Computed values

Crystal & Symmetry & System & Functional & Remark & Result \\
\hline
wurtzite GaN & - & silicon dopant on a nitrogen site (Si$_{N}$), charge 0, Cs but nearly C3v symmetry, local vibrational mode: the 3rd highest of 3, in a phonon gap & PBEsol at r²SCAN's lattice & its lab check passed, but had no case like this & harmonic frequency ω 394 1/cm \\
gaseous Htriaz & - & name: 1,3-diisopropyltriazene & PBE0-D3(BJ)//ωB97X-D3(BJ) & not checked against measurements; the ion is at best metastable & ionization energy (adiabatic, cation rearranged) 7.12 eV \\
monoclinic ZrO$_{2}$ & P2$_{1}$/c & fluorine–hydrogen defect pair (F$_{O}$–H$_{i}$), charge +1, spin 1/2, on the O site with 3 Zr at a mean 2.09 Å, about C1 symmetry, nucleus: Zr with 7 O at 2.08 to 2.25 Å, 3.25 Å from the atom with the most spin & DD-PBE0 on HSE06 geometries & hardly checked against measurements for such a metal; this charge is never the stable one; the orbital term is left out, and may be large; the isotropic part lacks core polarization & ⁹¹Zr dipolar hyperfine term T (A∥ = a$_{iso}$ + 2T) -5.09 MHz \\
Rh(CH$_{2}$CHCH)(CO)$_{2}$* → Rh(CO)$_{2}$* + CH$_{2}$CHCH* reaction on silicon-terminated MnP-type RhSi(011) (axes b < a < c) & - & - & RPBE//rev-vdW-DF2 & - & E$_{TS}$ − E$_{IS}$, with the adsorbed reactant as initial state 0.00 eV \\
B2 NiAl & Pm-3m & r2SCAN structure & LAK + Boltzmann transport with a constant mean free path & not checked against measurements & [ρ(B) − ρ(0)]/ρ(0) (orbital, B ⊥ J, mean of three axes, Bλ = 100 T nm) 0.50 %; [ρ(B) − ρ(0)]/ρ(0) (orbital, B ⊥ J, mean of three axes, Bλ = 1000 T nm) 12 %; longitudinal orbital MR ratio [ρ(B) − ρ(0)]/ρ(0) at Bℓ = 100 T nm, three-axis mean 0.11 %; longitudinal orbital MR ratio [ρ(B) − ρ(0)]/ρ(0) at Bℓ = 1000 T nm, three-axis mean 4.8 % \\
AlN(0001) with 75% of the surface Al atoms bearing NH$_{2}$ and 25% bearing NH$_{3}$ & - & reaction N-H* + Ru(chd)(CO)3 → N-Ru(CO)3(chd·H)* (with further changes of bonds; Ru(chd)(CO)3 = tricarbonyl(1,3-cyclohexadiene)ruthenium), 1.00 nm² supercell, gas pressure 10 Pa & transition-state theory on optB88-vdW//r²SCAN+rVV10 & r2SCAN+rVV10 missed its lab check on sticking probabilities; the polar slab has an unscreened field; with estimated vibrations & log10 of the first-order rate constant for reaction of the adsorbed species, in s⁻¹, at 250 °C -10.5 \\
dissociative electron attachment to gas-phase AsClBr yielding AsCl⁻ + Br & - & - & B2GP-PLYP-D3(BJ)//ωB97X-D3(BJ) & not checked against measurements & thermodynamic threshold (T = 0 K) 1.35 eV \\
diamond cubic Si & Fd-3m & vacancy on Si's site, charge +2, no free-carrier scattering, 1e20 defects/cm³, 300 K, relaxation-time approximation & r²SCAN + T-matrix and Boltzmann transport & this method missed its lab check on dopants that give free carriers; the change in the bonds probably reaches beyond the atoms calculated; a lower structure may have been missed; this charge state may not be the stable one; rough, as an atom is too loosely held to be harmonic; sensitive to a small gap between the defect's levels & upper cutoff frequency for 50% of the cumulative phonon thermal conductivity 1.5 THz; phonon mean-free-path threshold below which 50% of heat conduction occurs 530 nm \\